Calculated properties

S substituting for Ti at the coincidence interface of C54 TiSi2(001) with Ti-terminated TiN(111), one solute atom per 1.38 nm², matched at 7:19 surface cells, rotated by 4.2°, TiN strained by -3.1% and -3.6%, with a the shortest axis and c the longest; DFT-r2SCAN (remark: this method missed its lab check; an idealized interface, with no sites tried inside the TiN; may not be fully relaxed; the host has moments that may be an artifact; the interface was relaxed in a higher electronic state; the conductor would break within itself first); Rice-Wang ΔW_sep per solute, solute retained on the cleaved TiN surface (< 0 embrittling): -3.16 eV; segregation-induced change in W_sep per unit area (solute staying on the TiN fracture surface): -0.37 J m-2
Pb at the Σ7 (321)[-111] symmetric tilt grain boundary in fcc Au, one solute atom per 0.95 nm²; DFT-r2SCAN (remark: only its sign was checked against measurements); Rice-Wang ΔW_sep per solute, no solute migration to a better surface site after cleavage (< 0 embrittling): -0.69 eV; work of separation with solute minus that without, per area (solute not moved to another surface site after cleavage): -0.12 J m-2
fluorine at the coincidence-lattice interface of rhodium (111) with the nitrogen-terminated (0001) face of WC-type TaN, one impurity atom per 1.00 nm², near-coincidence match of 16:13 surface cells, in-plane rotation 13.9°, misfit accommodated by straining TaN 1.5% and 1.5%; DFT-r2SCAN (remark: this method missed its lab check; an idealized interface, with no sites tried inside the TaN; the fracture surfaces are metastable; the host has moments that may be an artifact); Rice-Wang ΔW_sep per solute, solute retained on the cleaved TaN surface (< 0 embrittling): -4.82 eV; segregation-induced change in W_sep per unit area (solute staying on the TaN fracture surface): -0.77 J m-2
Zr substituting for Ni at the Σ3 (111)[1-10] symmetric tilt grain boundary in CsCl-type NiAl, one solute atom per 0.57 nm²; DFT-PBEsol (remark: not checked against measurements); Δ(2γ_int) per solute atom in the Rice-Wang model, solute at its most stable site on either fracture surface (negative = embrittling): -1.25 eV
interstitial O at the coincidence interface of Al-terminated θ-CuAl2(001) with two sheets of graphene, one solute atom per 1.08 nm², matched at 3:20 surface cells, rotated by 15°, graphene strained by 3.5% and -0.4%; RPBE+D4 (remark: the same calculation in r2SCAN missed its lab check; an idealized interface, with no sites tried inside the graphene); Rice-Wang ΔW_sep per solute, solute retained on the cleaved CuAl2 surface (< 0 embrittling): -0.06 eV
Cl substituting for Si at the coincidence interface of Si-terminated CoSi2(111) with bcc Ta(110), area per solute 1.22 nm², surface cell ratio 5:8, relative rotation 24.7°, residual Ta strain 0.5% / -1.5%; DFT-r2SCAN (remark: this method missed its lab check; an idealized interface, with no sites tried inside the Ta; the conductor would break within itself first); Rice-Wang ΔW_sep per solute, solute retained on the cleaved CoSi2 surface (< 0 embrittling): -2.65 eV; segregation-induced change in W_sep per unit area (solute staying on the CoSi2 fracture surface): -0.35 J m-2
substitutional P on Ti sites at the (113) twin boundary of C54-TiSi2, areal solute density 1/0.72 nm⁻², indices referred to a cell with a < b < c; RPBE (remark: not checked against measurements; the fracture surfaces are metastable); Rice-Wang ΔW_sep per solute, no solute migration to a better surface site after cleavage (< 0 embrittling): -0.97 eV
H-segregated Mo(110)/wz-AlN(000-1) coincidence interface, N-terminated, one impurity atom per 0.84 nm², near-coincidence match of 6:5 surface cells, in-plane rotation 19.5°, misfit accommodated by straining AlN 1.4% and -0.6%; DFT-r2SCAN (remark: this method missed its lab check; an idealized interface, with no sites tried inside the AlN; includes a transfer of charge that parted faces wouldn't have); Rice-Wang ΔW_sep per solute, solute retained on the cleaved AlN surface (< 0 embrittling): -2.51 eV; segregation-induced change in W_sep per unit area (solute staying on the AlN fracture surface): -0.48 J m-2
Mn in place of Al at the Σ = 3 (112) symmetric tilt grain boundary (tilt axis [1-10]) in L1_2 Al3Sc, solute coverage of one atom per 1.64 nm²; DFT-r2SCAN (remark: not checked against measurements; the host has moments that may be an artifact; the cut leaves faces that lie above the crystal's plain ones); Δ(2γ_int) per solute atom in the Rice-Wang model, solute at its most stable site on either fracture surface (negative = embrittling): -0.52 eV; ΔW_sep (solute at its lowest-energy fracture-surface site): -0.05 J m-2; surface binding energy of the solute with respect to a substitutional site in bulk Al3Sc, most stable site on either fracture surface, negative for binding: -0.66 eV
carbon at the Σ5 (210)[001] symmetric tilt grain boundary in bcc niobium, solute coverage of one atom per 0.98 nm²; RPBE (remark: only its sign in r2SCAN was checked against measurements); Δ(2γ_int) per solute atom in the Rice-Wang model, solute at its most stable site on either fracture surface (negative = embrittling): 0.45 eV
Si at the Σ11 symmetric tilt grain boundary of bcc Mo with boundary plane (332) and tilt axis [1-10], solute coverage of one atom per 0.93 nm²; RPBE (remark: only its sign in r2SCAN was checked against measurements); Δ(2γ_int) per solute atom in the Rice-Wang model, solute at its most stable site on either fracture surface (negative = embrittling): -0.68 eV
Cu_Al at the Σ3 (112)[1-10] STGB in CsCl-type RuAl, solute coverage of one atom per 0.87 nm²; DFT-r2SCAN (remark: not checked against measurements; a lower, rearranged form isn't counted; the host has moments that may be an artifact); Δ(2γ_int) per solute atom in the Rice-Wang model, solute at its most stable site on either fracture surface (negative = embrittling): -0.25 eV; ΔW_sep (solute at its lowest-energy fracture-surface site): -0.05 J m-2; surface binding energy of the solute with respect to a substitutional site in bulk RuAl, most stable site on either fracture surface, negative for binding: -0.60 eV
interfacial H at coincident Cu(111)/Ti(0001), area per solute 0.66 nm², surface cell ratio 4:3, relative rotation 30°, residual Ti strain -0.6% / -0.6%; DFT-PBEsol (remark: the same calculation in r2SCAN missed its lab check; an idealized interface, with no sites tried inside the Ti; the conductor would break within itself first); Rice-Wang change in cleavage work per impurity atom (negative when embrittling), impurity left on the Cu side of the cleaved interface: 0.13 eV
S substituting for Al at the Σ5 (310)[001] symmetric tilt grain boundary in IrAl with the CsCl structure, solute coverage of one atom per 0.85 nm²; RPBE (remark: not checked against measurements); Δ(2γ_int) per solute atom in the Rice-Wang model, solute at its most stable site on either fracture surface (negative = embrittling): -1.61 eV
Pt at the coincidence interface of Cu(111) with Ru(0001), one solute atom per 0.72 nm², matched at 13:12 surface cells, rotated by 16.1°, Ru strained by -2.7% and -2.7%; DFT-PBEsol (remark: the same calculation in r2SCAN missed its lab check; an idealized interface, with no sites tried inside the Ru; the conductor would break within itself first); Rice-Wang change in cleavage work per impurity atom (negative when embrittling), impurity left on the Cu side of the cleaved interface: -0.17 eV
P at the coincidence interface of Mo(110) with Ta-terminated WC-type TaN(0001), one solute atom per 1.05 nm², matched at 15:14 surface cells, rotated by 0.4°, TaN strained by 1.4% and -0.7%; DFT-r2SCAN (remark: this method missed its lab check; an idealized interface, with no sites tried inside the TaN; the host has moments that may be an artifact); Rice-Wang change in cleavage work per impurity atom (negative when embrittling), impurity left on the Mo side of the cleaved interface: -1.85 eV; change in ideal work of separation per area, solute remaining on the Mo surface: -0.28 J m-2